{"formula": "C6H16N2O6P2Pb", "sg": "C2/c", "xc": "hybrid DFT (HSE06)", "theoretical energy band gap [eV]": 5.12}
{"formula": "Yb2Zn3Ge3", "sg": "C2/m", "xc": "DFT (r2SCAN)", "theoretical energy band gap [eV]": 0.00}
{"formula": "AgHf2TeO8", "sg": "Cmmm", "xc": "hybrid DFT (HSE06)", "theoretical energy band gap [eV]": 2.09}
{"formula": "Bi(NO3)(SeO3)", "sg": "C2/c", "xc": "hybrid DFT (HSE06)", "theoretical energy band gap [eV]": 4.46}
{"formula": "AgScSbS4", "sg": "Imma", "xc": "hybrid DFT (HSE06)", "theoretical energy band gap [eV]": 0.00}
{"formula": "InCrO4Cl", "sg": "C2/m", "xc": "hybrid DFT (HSE06)", "theoretical energy band gap [eV]": 3.62}
{"formula": "Rb2UZrO6", "sg": "Fm-3m", "xc": "hybrid DFT (HSE06)", "theoretical energy band gap [eV]": 3.77}
{"formula": "yttrium scandium selenide (YScSe3)", "sg": "Pnma", "xc": "hybrid DFT (HSE06)", "theoretical energy band gap [eV]": 2.16}